Computed values

Task: estimate the r2SCAN+rVV10 result for the reaction C2H4(g) → C2H4* (addition to dangling bonds; one C atom bonds to each site) at the two atoms of one dimer (bare Si and bare Si) on otherwise H-terminated Si(001)-(2×1) (periodic surface cell, 2.36 nm²).
Answer: distance between C and Si at the transition state, the shorter of two bonds the reaction forms 2.09 Å, TS bond distance C-Si, longer of the two bonds formed in the reaction 2.90 Å and lower bound on ν_imag at the transition state 149 cm-1

Task: estimate the r2SCAN+rVV10 result for the reaction CH4(g) + H* → CH3* + H2(g) (exchange with a surface group; the two bonds swap partners) at a surface Si atom on H-covered 4H-SiC(0001) (0.98 nm² cell).
Answer: TS distance between the C and Si atoms that become bonded 2.25 Å, d(H–H) at the TS (bond formed) 1.18 Å, transition-state interatomic distance of the C–H bond broken in the reaction 1.25 Å, transition-state interatomic distance of the Si–H bond broken in the reaction 1.94 Å and lower bound on ν_imag at the transition state 809 cm-1